1. Ba12IrPd6 [#148]: DFT (r2SCAN) principal EFG component Vzz at the Ir site -8.26 ×10²¹ V/m², EFG asymmetry parameter η at the Ir site 0.00, Ir quadrupolar coupling constant CQ (absolute value) 163 MHz, highest zero-field quadrupole resonance frequency of the Ir nuclei 81.5 MHz
2. Er/Si(110) contact: DFT (r2SCAN) specific interfacial energy -1.10 J/m^2
3. Ba3V2O3S4 [#173]: hybrid DFT (HSE06) calculated minimum vertical gap between the valence and conduction bands 2.13 eV
4. Bi2Cu5B4O14 [P-1], at 300 K: DFT (r2SCAN) cutoff frequency for 90% of the phonon heat transport in 100 nm grains 229 cm^-1
5. Bi3SbTe6 [#166]: r²SCAN with spin–orbit coupling (remark: The undoped crystal's own electrons and holes change the coefficient by 10 μV/K or more up to 10¹⁹ per cm³ at 300 K, up to 10²⁰ at 600 K and up to 10²⁰ at 900 K, and the second set's often at heavier doping and lower temperature too. Those values hang on the gap, and on giving electrons and holes the same relaxation time. r2SCAN usually makes a gap too narrow. HSE06 gives these bands a gap of 0.12 eV) intrinsic a-axis thermopower at 900 K -9 μV K⁻¹
6. Dy/InGaP2(110) contact: r²SCAN with HSE06 band edges (remark: this method failed a lab check: a barrier's change between two contacts on one III–V crystal; this method failed a lab check: a barrier's change between two nitrides or other such compounds on Si or Ge; 4f levels left out) n-type barrier height 1.10 eV, p-type barrier height 0.64 eV
7. Bi3AsS3 [#11], electron transport: r²SCAN with spin–orbit coupling (remark: The undoped crystal's own electrons and holes change the coefficient by 10 μV/K or more up to 10¹⁹ per cm³ at 300 K, up to 10¹⁹ at 600 K and up to 10²⁰ at 900 K, and the second set's often at heavier doping and lower temperature too. Those values, of which some even have their sign reversed, hang on the gap, and on giving electrons and holes the same relaxation time. r2SCAN usually makes a gap too narrow. HSE06 gives these bands a gap of 0.05 eV) Seebeck coefficient S at T = 900 K and doping concentration 1e+18 cm⁻³ 5 μV K⁻¹, Seebeck coefficient S at T = 900 K and doping concentration 1e+19 cm⁻³ -16 μV K⁻¹
8. Ba5Bi2P [#62]: r²SCAN+rVV10 net spin moment 0.00 μB/atom
9. Ba5SrO6 [#12], O-site Cl, Wyckoff site 8j, x = 0.24, y = 0.34, z = 0.74, optimal growth conditions for forming the defect: r²SCAN with HSE06 band edges (remark: further charges may be stable) formation energy (EF = Eg/2) -0.60 eV
10. Ag2CdF6 [P-1]: DFT (r2SCAN) effective mass of electrons 21.00 m_0
11. SrCuSbTe3 [#11], electron transport: HSE06 with spin–orbit coupling maximum PF/τ at 900 K 18 ×10¹⁰ W/(m K² s)
12. Cd5OS4 [#119]: r²SCAN with spin–orbit coupling (remark: The undoped crystal's own electrons and holes change the coefficient by 10 μV/K or more up to 10¹⁸ per cm³ at 900 K, and the second set's often at heavier doping and lower temperature too. Those values hang on the gap, and on giving electrons and holes the same relaxation time. r2SCAN usually makes a gap too narrow. HSE06 gives these bands a gap of 1.73 eV) intrinsic electrical conductivity divided by the relaxation time at 600 K 0.00011 ×10¹⁸ per Ω m s